The mean spectrum of 8 random O atoms in amorphous In-Ga-Zn oxide (In:Ga:Zn = 1:4:1) (defect-free, quenched sample 4, 1 eV broadening, energy scale calibrated to ZnO's measured peak) was studied in LAK with a full core hole on r2SCAN geometries (remark: such values missed their lab check; a learned potential made the glass), where its O K-edge XANES onset energy at σ = 0.25 Mb equals 532.16 eV, its center of gravity of the O K-edge absorption from 528 to 548 eV equals 538.72 eV, its X-ray absorption peak energy Ep (O K edge, 1st of 2 peaks) equals 534.2 eV and its hν at the 2nd of 2 O K-edge absorption maxima equals 537.8 eV. An O atom (of a hydroxyl; neighbours Zn at 2.02 Å (which has 4 O), Zn at 2.11 Å (5 O), Zn at 2.12 Å (4 O); H at 0.968 Å; 0.97 Å from the defect) at interstitial H (charge +1; as a hydroxyl; nearest metals Zn at 2.3 Å, Zn at 2.4 Å, Zn at 2.5 Å, Zn at 2.7 Å and Zn at 2.7 Å) in amorphous Ga-Zn oxide (Ga:Zn = 1:5) (1 eV broadening, energy scale calibrated to ZnO's measured peak) was studied in r2SCAN with a full core hole (remark: such values missed their lab check; a learned potential made the glass; includes a lasting rearrangement of the glass), where its O K-edge XANES onset energy at σ = 0.25 Mb equals 533.34 eV, its center of gravity of the O K-edge absorption from 528 to 548 eV equals 539.41 eV, its X-ray absorption peak energy Ep (O K edge, 1st of 2 peaks) equals 535.4 eV and its hν at the 2nd of 2 O K-edge absorption maxima equals 540.4 eV.